Computed values

Calculations on the second transition state in the aqueous cleavage of the Y-O bond of Y(OH)F(H2O)-OY(OH)2(H2O) (a cluster model of Y2O3) by HF (3 further explicit waters, etchant at 1 mol/L, a path on which the metal first binds the new group; at this point: Y-O breaks) with ωB97M-V/SMD//B3LYP-D4 yield a Wiberg bond index of the Y–O bond to the leaving group of 0.08, a q_IAO(central Y) of 1.54 e and a partial charge on the leaving oxygen from intrinsic atomic orbital analysis of -0.85 e.

With ωB97M-V/SMD//B3LYP-D4, we obtain for the transition state in the aqueous cleavage of the Y-O bond of Y(OH)2(H2O)-OSi(OH)3 (a cluster model of a silicate of Y) by water (3 further explicit waters, in pure water, hydrolysis; at this point: Y-O breaks) a Wiberg bond index of the Y–O bond to the leaving group of 0.11.